Computed values

We ran r2SCAN on a P atom occupying a S lattice site (P_S) (next to 3 V) in WVS₂Se₂ (space group P3m1) (doped with 25% phosphorus) and found that its density of states within about 0.4 eV of the Fermi level is 0.270 states/eV per atom, its spin polarisation near the Fermi level is -15.80 %, its net spin moment of the cell is 0.963 μB and its largest spin moment on one atom is 0.993 μB.
When Ni substituting for Si in Ir4SiGe3 (space group R3) (1 in 4) is calculated with PBEsol, the density of states within about 0.4 eV of the Fermi level is 0.418 states/eV per atom.
We ran PBE on neutral antisite Ni on the Pd sublattice (Ni_Pd) in PdNi₂ (space group P-3m1) (supercell of 27 atoms) and found that its density of states within about 0.4 eV of the Fermi level is 1.511 states/eV per atom, its spin polarisation near the Fermi level is -67.96 %, its net spin moment of the cell is 16.03 μB and its largest spin moment on one atom is 0.768 μB.
When a Bi atom occupying a Mo lattice site (Bi_Mo) (site 2 of 2) in WMo₂ReS₈ (space group Pmm2) (substitution level 1/4) is calculated with PBE, the density of states within about 0.4 eV of the Fermi level is 0.410 states/eV per atom.
When B substituting for C in Nb2CSn MAX phase (space group P63/mmc) (1 in 8) is calculated with PBEsol, the density of states within about 0.4 eV of the Fermi level is 0.494 states/eV per atom.
When a neutral W vacancy in TaW2N3 (space group P-6m2) (24-atom cell) is calculated with PBEsol, the density of states within about 0.4 eV of the Fermi level is 0.247 states/eV per atom.
We ran PBE+D3(BJ) on TiSnTe₄ (space group P3m1) and found that its density of states within about 0.4 eV of the Fermi level is 0.589 states/eV per atom.
We ran PBE on TaW (space group Pm) and found that its density of states within about 0.4 eV of the Fermi level is 0.702 states/eV per atom.
We ran revTPSS on Cd₄Mg₂S₃Se₃ (space group P-3m1) (remark: doubtful) and found that its density of states within about 0.4 eV of the Fermi level is 0.055 states/eV per atom.
When neutral antisite Ga on the Au sublattice (Ga_Au) in AuGa₂ (space group Fm-3m) (supercell of 24 atoms) is calculated with PBEsol (remark: doubtful), the density of states within about 0.4 eV of the Fermi level is 0.316 states/eV per atom.
When a neutral Cu-on-Al antisite in CoCuAl2 (space group P4/mmm) (32-atom cell) is calculated with r2SCAN, the density of states within about 0.4 eV of the Fermi level is 0.339 states/eV per atom, the spin polarisation near the Fermi level is -6.67 %, the net spin moment of the cell is 5.351 μB and the largest spin moment on one atom is 0.850 μB.
We ran WC on an In atom occupying an Ag lattice site (In_Ag) in AgCu₂ (space group P-3m1) (substitution level 1/9) (remark: doubtful) and found that its density of states within about 0.4 eV of the Fermi level is 0.321 states/eV per atom.